Sn-substituted anatase TiO$_2$ (4 Sn on Ti sites per 8 formula units), one quasi-random cell, stress-free, space group P2221, the ideal anatase cell's axes a ≤ b, single domain at 0 K and fixed strain
functional: GGA-PBEsol
remark: the same calculation in r2SCAN+rVV10 missed its lab check; a very soft mode makes the permittivity uncertain along one axis
lowest principal static permittivity: 14.5
middle principal static permittivity: 69.5
highest principal static permittivity: 128

TiO$_2$:Lu,F (rutile, 1 Lu_Ti + 1 F_O in 8 f.u.), lowest arrangement found, stress-free, space group Imm2, the ideal rutile cell's axes a ≤ b, single domain at 0 K and fixed strain
functional: DFT-LDA
remark: the same calculation in r2SCAN+rVV10 missed its lab check; undoped rutile TiO2 comes out much too soft
lowest principal static permittivity: 76.5
middle principal static permittivity: 80.2
highest principal static permittivity: 101